Within HSE06 at r²SCAN's lattice, Si on Y's site next to a vacancy of O in cubic Y2O3 (Ia-3) (charge +3, C1 symmetry) is found to have a ⟨d(Si–O)⟩ over 4 O neighbors of the defect Si of 1.677 Å.